First-principles data

Task: estimate the LAK on r2SCAN geometries result for an O atom (bonded to 1 In and 3 Zn; 2.52 Å from the defect) at interstitial H (charge -1; as a hydroxyl; nearest metals Zn at 2.3 Å, Zn at 2.4 Å, Zn at 2.5 Å, Zn at 2.5 Å and Zn at 2.5 Å) in amorphous oxide of In and Zn in the atomic ratio 1:3 (remark: such values missed their lab check; a learned potential made the glass; it may ionize in a larger cell; metals trap two of the electrons, and in HSE06 such forms are almost never as stable as charge +1).
Answer: C_Q (e²qQ/h) of ¹⁷O 1.66 MHz

Q: What does r²SCAN give for an O atom (bonded to 3 In and 1 Zn; 2.57 Å from the defect) at an O vacancy with one H 3.7 Å away (charge +1; as H on metal; the missing O was bonded to 3 In and 1 Zn; the metals nearest to the vacant site are Zn at 1.6 Å, In at 2.1 Å, In at 2.6 Å, Zn at 3.0 Å and In at 3.0 Å) in amorphous In-Ga-Zn-O (In:Ga:Zn = 5:1:3) (remark: such values missed their lab check; a learned potential made the glass)?
A: The C_Q (e²qQ/h) of ¹⁷O is 2.38 MHz and the η (EFG) is 0.12.

Q: What does r²SCAN give for an O atom (bonded to 3 In and 1 Ga; 3.69 Å from the defect) at an O vacancy (charge +2; the missing O was bonded to 1 In, 2 Ga and 1 Zn; nearest metals In at 2.4 Å, Ga at 2.5 Å, Zn at 2.7 Å, Ga at 2.8 Å and Zn at 3.2 Å) in amorphous In-Ga-Zn-O (In:Ga:Zn = 1:4:1) (remark: such values missed their lab check; a learned potential made the glass; includes a lasting rearrangement of the glass)?
A: The C_Q (e²qQ/h) of ¹⁷O is 2.98 MHz and the η (EFG) is 0.26.

Q: What does LAK on r2SCAN geometries give for an O atom (bonded to 2 In and 1 Zn; 3.14 Å from the defect) at an O vacancy holding two H (charge 0; as two H on metals; the missing O was bonded to 3 In and 1 Ga; nearest metals Ga at 1.8 Å, In at 2.3 Å, In at 2.4 Å, In at 2.5 Å and In at 3.6 Å) in amorphous In-Ga-Zn oxide (In:Ga:Zn = 10:1:1) (remark: such values missed their lab check; a learned potential made the glass; includes a lasting rearrangement of the glass)?
A: The C_Q (e²qQ/h) of ¹⁷O is 4.22 MHz.

Q: What does HSE06 on r2SCAN geometries give for an O atom (bonded to 3 Ga; 3.91 Å from the defect) at an O vacancy (charge +2; the missing O was bonded to 3 Ga; nearest metals Ga at 1.9 Å, Ga at 2.2 Å, Ga at 2.9 Å, Ga at 3.0 Å and Ga at 3.2 Å) in amorphous Ga2O3 (remark: such values missed their lab check; a learned potential made the glass; includes a lasting rearrangement of the glass)?
A: The C_Q (e²qQ/h) of ¹⁷O is 5.90 MHz.

Q: What does r²SCAN give for an O atom (bonded to 3 In and 1 Ga; 3.74 Å from the defect) at an O vacancy holding one H (charge -1; as H on metal; the missing O was bonded to 2 In and 1 Ga; nearest metals Ga at 1.5 Å, In at 2.0 Å, In at 2.6 Å, In at 3.2 Å and Ga at 3.2 Å) in amorphous oxide of In and Ga in the atomic ratio 2:1 (remark: such values missed their lab check; a learned potential made the glass; it may ionize in a larger cell; metals trap two of the electrons, and in HSE06 such forms are almost never as stable as charge +1; the sign means little, as η is near 1)?
A: The C_Q (e²qQ/h) of ¹⁷O is 2.37 MHz and the η (EFG) is 0.92.

Task: estimate the r²SCAN result for an O atom (bonded to 4 In at 2.16 to 2.34 Å) in amorphous In2O3 (defect-free, quenched sample 7) (remark: such values missed their lab check; a learned potential made the glass).
Answer: C_Q (e²qQ/h) of ¹⁷O 3.71 MHz and η (EFG) 0.28

Task: estimate the r²SCAN result for an O atom (bonded to 1 In and 2 Zn; 3.44 Å from the defect) at interstitial H (charge -1; as a hydroxyl; nearest metals Ga at 2.3 Å, Zn at 2.3 Å, Zn at 2.6 Å, Zn at 2.7 Å and Zn at 2.8 Å) in amorphous In-Ga-Zn oxide (In:Ga:Zn = 1:3:6) (remark: such values missed their lab check; a learned potential made the glass; metals trap two of the electrons, and in HSE06 such forms are almost never as stable as charge +1).
Answer: C_Q (e²qQ/h) of ¹⁷O 4.73 MHz and η (EFG) 0.05

Task: estimate the HSE06 on r2SCAN geometries result for an O atom (bonded to 3 Ga; 3.03 Å from the defect) at interstitial H (charge -1; as H on metal; nearest metals Ga at 1.6 Å, Ga at 2.3 Å, Ga at 2.6 Å, Ga at 3.0 Å and Ga at 3.2 Å) in amorphous oxide of Ga and Zn in the atomic ratio 5:1 (remark: such values missed their lab check; a learned potential made the glass; usually not the lowest form at this charge).
Answer: C_Q (e²qQ/h) of ¹⁷O 5.82 MHz

Q: What does HSE06 on r2SCAN geometries give for an O atom (bonded to 2 In and 2 Zn; 3.40 Å from the defect) at an O vacancy holding one H (charge -1; as H on metal; the missing O was bonded to 1 In and 3 Zn; nearest metals Zn at 1.6 Å, Zn at 1.9 Å, In at 2.1 Å, Zn at 2.5 Å and Zn at 3.1 Å) in amorphous oxide of In and Zn in the atomic ratio 1:5 (remark: such values missed their lab check; a learned potential made the glass; it may ionize in a larger cell; metals trap two of the electrons, and in HSE06 such forms are almost never as stable as charge +1; the sign means little, as η is near 1)?
A: The C_Q (e²qQ/h) of ¹⁷O is -2.91 MHz.

Task: estimate the r²SCAN result for an O atom (bonded to 1 In and 2 Ga; 2.67 Å from the defect) at an O vacancy with one H 2.1 Å away (charge -1; as H on metal; the missing O was bonded to 2 In and 1 Ga; the metals nearest to the vacant site are Ga at 1.6 Å, In at 2.0 Å, In at 2.2 Å, In at 3.7 Å and Ga at 3.7 Å) in amorphous oxide of In and Ga in the atomic ratio 1:1 (remark: such values missed their lab check; a learned potential made the glass; it may ionize in a larger cell; metals trap two of the electrons, and in HSE06 such forms are almost never as stable as charge +1).
Answer: C_Q (e²qQ/h) of ¹⁷O 4.74 MHz and η (EFG) 0.62

Q: What does HSE06 on r2SCAN geometries give for an O atom (bonded to 1 Ga and 2 Zn; 3.42 Å from the defect) at an O vacancy (charge +2; the missing O was bonded to 1 Ga and 2 Zn; nearest metals Ga at 2.3 Å, Zn at 2.4 Å, Zn at 2.9 Å, Ga at 2.9 Å and Ga at 3.1 Å) in amorphous oxide of Ga and Zn in the atomic ratio 1:1 (remark: such values missed their lab check; a learned potential made the glass)?
A: The C_Q (e²qQ/h) of ¹⁷O is 5.24 MHz.

Q: What does HSE06 on r2SCAN geometries give for an O atom (bonded to 4 Zn; 3.96 Å from the defect) at an O vacancy holding one H (charge +1; as H on metal; the missing O was bonded to 4 Zn; nearest metals Zn at 1.6 Å, Zn at 2.0 Å, Zn at 2.1 Å, Zn at 2.9 Å and Zn at 3.5 Å) in amorphous oxide of Ga and Zn in the atomic ratio 1:5 (remark: such values missed their lab check; a learned potential made the glass)?
A: The C_Q (e²qQ/h) of ¹⁷O is -2.44 MHz.

Q: What does r²SCAN give for an O atom (bonded to 3 Ga at 1.83 to 1.95 Å) (the 2nd highest in coupling of 3 such) in amorphous oxide of In and Ga in the atomic ratio 1:5 (defect-free, melt-quenched sample 7) (remark: such values missed their lab check; a learned potential made the glass)?
A: The C_Q (e²qQ/h) of ¹⁷O is 5.62 MHz and the η (EFG) is 0.53.

Q: What does LAK on r2SCAN geometries give for an O atom (bonded to 2 In and 2 Zn; 3.88 Å from the defect) at an O vacancy (charge +2; the missing O was bonded to 2 In and 2 Zn; nearest metals Zn at 2.4 Å, In at 2.5 Å, Zn at 2.7 Å, In at 2.8 Å and Zn at 2.9 Å) in amorphous oxide of In and Zn in the atomic ratio 1:1 (remark: such values missed their lab check; a learned potential made the glass)?
A: The C_Q (e²qQ/h) of ¹⁷O is -2.76 MHz.

Task: estimate the r²SCAN result for an O atom (bonded to 1 In and 3 Zn at 1.96 to 2.20 Å) in amorphous oxide of In and Zn in the atomic ratio 1:2 (defect-free, melt-quenched sample 6) (remark: such values missed their lab check; a learned potential made the glass).
Answer: C_Q (e²qQ/h) of ¹⁷O -2.21 MHz and η (EFG) 0.70

Q: What does r²SCAN give for an O atom (bonded to 1 In and 3 Zn; 3.31 Å from the defect) at an O vacancy (charge +2; the missing O was bonded to 2 In and 1 Zn; nearest metals Zn at 1.5 Å, In at 2.1 Å, Zn at 2.7 Å, In at 2.9 Å and Zn at 3.1 Å) in amorphous oxide of In and Zn in the atomic ratio 2:1 (remark: such values missed their lab check; a learned potential made the glass)?
A: The C_Q (e²qQ/h) of ¹⁷O is 2.15 MHz and the η (EFG) is 0.33.

Task: estimate the LAK on r2SCAN geometries result for an O atom (bonded to 2 In and 1 Ga; 3.95 Å from the defect) at an O vacancy holding two H (charge +2; as one H on metal and a hydroxyl; the missing O was bonded to 2 In and 2 Ga; nearest metals Ga at 1.7 Å, In at 2.3 Å, In at 2.4 Å, Ga at 2.6 Å and In at 3.5 Å) in amorphous In-Ga-Zn-O (In:Ga:Zn = 3:2:1) (remark: such values missed their lab check; a learned potential made the glass; the sign means little, as η is near 1).
Answer: C_Q (e²qQ/h) of ¹⁷O -5.17 MHz

Q: What does LAK on r2SCAN geometries give for an O atom (bonded to 2 Ga and 1 Zn; 3.30 Å from the defect) at an O vacancy (charge +2; the missing O was bonded to 1 In, 1 Ga and 1 Zn; nearest metals Zn at 2.4 Å, Ga at 2.8 Å, In at 2.9 Å, Ga at 3.1 Å and Ga at 3.2 Å) in amorphous In-Ga-Zn-O (In:Ga:Zn = 1:2:1) (remark: such values missed their lab check; a learned potential made the glass)?
A: The C_Q (e²qQ/h) of ¹⁷O is 3.96 MHz.

Q: What does LAK on r2SCAN geometries give for an O atom (bonded to 3 In and 1 Zn; to 5 In without the defect; 2.31 Å from the defect) at an O vacancy (charge +2; the missing O was bonded to 3 In and 1 Zn; nearest metals Zn at 1.3 Å, In at 2.3 Å, In at 2.4 Å, In at 2.9 Å and Zn at 3.2 Å) in amorphous In-Zn oxide (In:Zn = 5:1) (remark: such values missed their lab check; a learned potential made the glass; includes a lasting rearrangement of the glass)?
A: The C_Q (e²qQ/h) of ¹⁷O is 3.34 MHz.

Q: What does LAK on r2SCAN geometries give for an O atom (bonded to 2 In and 2 Zn; 3.29 Å from the defect) at an O vacancy with one H 3.3 Å away (charge -1; as H on metal; the missing O was bonded to 2 In and 2 Zn; the metals nearest to the vacant site are In at 1.6 Å, Zn at 1.8 Å, Zn at 2.0 Å, Zn at 2.3 Å and Zn at 3.6 Å) in amorphous In-Ga-Zn-O (In:Ga:Zn = 5:1:6) (remark: such values missed their lab check; a learned potential made the glass; it may ionize in a larger cell; metals trap two of the electrons, and in HSE06 such forms are almost never as stable as charge +1)?
A: The C_Q (e²qQ/h) of ¹⁷O is 2.29 MHz.

Q: What does LAK on r2SCAN geometries give for an O atom (neighbours Ga at 1.87 Å (which has 6 O), In at 2.08 Å (6 O), In at 2.12 Å (5 O); 3.84 Å from the defect) at an O vacancy (charge +2; the missing O was bonded to 2 In and 2 Zn; nearest metals In at 1.8 Å, Zn at 2.0 Å, Zn at 2.3 Å, In at 3.0 Å and Ga at 3.3 Å) in amorphous In-Ga-Zn-O (In:Ga:Zn = 2:3:1) (remark: such values missed their lab check; a learned potential made the glass)?
A: The C_Q (e²qQ/h) of ¹⁷O is 4.21 MHz and the η (EFG) is 0.81.

Q: What does LAK on r2SCAN geometries give for an O atom (bonded to 2 Ga and 1 Zn; 3.26 Å from the defect) at an O vacancy holding one H (charge -1; as H on metal; the missing O was bonded to 1 Ga and 3 Zn; nearest metals Zn at 1.6 Å, Zn at 1.8 Å, Ga at 1.9 Å, Zn at 2.0 Å and In at 3.4 Å) in InGaZnO4 with an amorphous structure (remark: such values missed their lab check; a learned potential made the glass; metals trap two of the electrons, and in HSE06 such forms are almost never as stable as charge +1)?
A: The C_Q (e²qQ/h) of ¹⁷O is 4.08 MHz.

Q: What does LAK on r2SCAN geometries give for an O atom (bonded to 1 In and 2 Ga; 3.85 Å from the defect) at interstitial H (charge +1; as a hydroxyl; nearest metals Ga at 2.6 Å, Ga at 2.6 Å, Ga at 2.7 Å, Ga at 3.1 Å and In at 3.3 Å) in amorphous oxide of In and Ga in the atomic ratio 1:2 (remark: such values missed their lab check; a learned potential made the glass; includes a lasting rearrangement of the glass)?
A: The C_Q (e²qQ/h) of ¹⁷O is 5.64 MHz.